DFT results

| Compound | Space group | Method | Remark | Result | measured |
|---|---|---|---|---|---|
| NbCoSi | F-43m | GGA-PBEsol | - | density 6.915 g cm⁻³; nearest-neighbor distance averaged over all atoms 2.412 angstrom; length of lattice vector a 5.570 angstrom; mean bond length between the Nb site and its 4 nearest neighbours 2.412 angstrom | - |
| Ba2MnTaO6 | Fm-3m | r²SCAN | - | density 7.559 g cm⁻³; nearest-neighbor distance averaged over all atoms 2.179 angstrom; length of lattice vector a 8.108 angstrom; mean bond length between the Mn site and its 6 nearest neighbours 2.054 angstrom | - |
| VS2 | P-3m1 | rev-vdW-DF2 | - | density 3.821 g cm⁻³; nearest-neighbor distance averaged over all atoms 2.343 angstrom; length of lattice vector a 3.166 angstrom; length of lattice vector c 5.759 angstrom; mean bond length between the V site and its 6 nearest neighbours 2.343 angstrom | a = 3.221, c = 5.755 Å (octahedral coordination) |
| Ta2SiGe3 | C2 | r²SCAN | - | density 10.63 g cm⁻³; nearest-neighbor distance averaged over all atoms 2.584 angstrom; length of lattice vector a 4.910 angstrom; lattice parameter b 8.853 angstrom; length of lattice vector c 5.010 angstrom; conventional unit-cell parameter β 119.3 deg | - |
| Fe8Rh3Mn2Ni3 | Amm2 | GGA-PBEsol | doubtful | density 9.486 g cm⁻³; nearest-neighbor distance averaged over all atoms 2.486 angstrom; length of lattice vector a 2.541 angstrom; lattice parameter b 5.034 angstrom; length of lattice vector c 28.50 angstrom; mean bond length between the Mn site and its 12 nearest neighbours 2.514 angstrom | - |
| NiMoSb2 | P63/mmc | r²SCAN | - | density 8.856 g cm⁻³; nearest-neighbor distance averaged over all atoms 2.609 angstrom; length of lattice vector a 3.777 angstrom; length of lattice vector c 12.08 angstrom; mean bond length between the Mo site and its 8 nearest neighbours 2.819 angstrom | - |
| MnRu2Al3 | P4/mmm | GGA-PBEsol | - | density 7.120 g cm⁻³; nearest-neighbor distance averaged over all atoms 2.546 angstrom; length of lattice vector a 2.994 angstrom; length of lattice vector c 8.796 angstrom; mean bond length between the Ru site and its 8 nearest neighbours 2.560 angstrom | - |
| VSi | P213 | r²SCAN | - | density 5.020 g cm⁻³; nearest-neighbor distance averaged over all atoms 2.377 angstrom; length of lattice vector a 4.711 angstrom; mean bond length between the V site and its 13 nearest neighbours 2.696 angstrom | - |
| Zn2HfZrN4 | P2/m | GGA-PBEsol | - | density 8.581 g cm⁻³; nearest-neighbor distance averaged over all atoms 2.208 angstrom; length of lattice vector a 5.283 angstrom; lattice parameter b 3.211 angstrom; length of lattice vector c 5.561 angstrom; conventional unit-cell parameter β 110.5 deg | - |
| ZrAg3 | Pm-3m | r²SCAN | - | density 9.056 g cm⁻³; nearest-neighbor distance averaged over all atoms 2.996 angstrom; length of lattice vector a 4.237 angstrom; mean bond length between the Zr site and its 12 nearest neighbours 2.996 angstrom | - |
| Hg3CdSe2Te2 | R3m | r²SCAN | - | density 7.214 g cm⁻³; nearest-neighbor distance averaged over all atoms 2.722 angstrom; length of lattice vector a 4.513 angstrom; length of lattice vector c 44.13 angstrom; mean bond length between the Cd site and its 4 nearest neighbours 2.747 angstrom | - |
| MgAs2 | Cmce | r²SCAN | - | density 4.457 g cm⁻³; nearest-neighbor distance averaged over all atoms 2.535 angstrom; length of lattice vector a 7.907 angstrom; lattice parameter b 8.604 angstrom; length of lattice vector c 11.44 angstrom; mean bond length between the As site and its 2 nearest neighbours 2.430 angstrom | - |